Within LDA, rhombohedral Y2C (yttrium hypocarbide) [R-3m] is found to have a calculated density of 4.85 g cm⁻³, an energy relative to competing phases of -56 meV/atom and a density of states at the Fermi level of 1.05 per eV per atom.